Calculated properties

trigonal ordered InP0.875As0.125 (P3m1) by DFT-PBEsol -> bulk modulus B_0 65 GPa
cubic La3GaO (Pm-3m) by PET-OMAD-S (machine-learned potential) -> bulk modulus B_0 65 GPa
orthorhombic ScPb2NbO6 (Amm2) by PET-OMAD-S (machine-learned potential) -> bulk modulus B_0 104 GPa
AlIn3P3As (Pm) by DFT-PBEsol -> bulk modulus B_0 68 GPa